compound  symmetry  case  functional  remark  result
Mo2CoNi  I4/mmm  neutral Ni vacancy, 32-atom cell  r²SCAN  -  mean outward NN displacement Δr around the defect -0.017 Å; maximum host-atom displacement 0.058 Å
CuZr2P  Amm2  neutral vacancy on the zirconium sublattice (next to 4 Cu and 3 P), 28-atom cell, chemical potentials of the pure elements  HSE  doubtful: it includes the strain energy of another functional's geometry  defect formation energy 3.50 eV